Simulation summary

bare TiC(100) vs. amorphous SiO2 (4.1 OH nm⁻²), initial uptake of RuO4 with no inhibitor, precursor at 10 Pa by transition-state theory on r²SCAN+rVV10 (no better than guessing on published processes) (remark: this method missed its lab check on sticking probabilities; first steps on ideal surfaces, not a film's selectivity; one patch of a glass that a learned potential made; the limits are for a further step that takes 1 s or no time; the slab has a lower form; this approach missed its lab check on selectivity; uptake on TiC(100) may be too high) -> lower-bound log₁₀ uptake-rate ratio, TiC(100)/SiO2, at 150 °C 11.3, lower-bound log₁₀ uptake-rate ratio, TiC(100)/SiO2, at 250 °C 10.0, lower-bound log₁₀ uptake-rate ratio, TiC(100)/SiO2, at 350 °C 9.1, upper estimate of the log10 relative uptake rate, TiC (100) versus SiO2, at 150 °C 23.4, upper estimate of the log10 relative uptake rate, TiC (100) versus SiO2, at 250 °C 22.0, upper estimate of the log10 relative uptake rate, TiC (100) versus SiO2, at 350 °C 21.1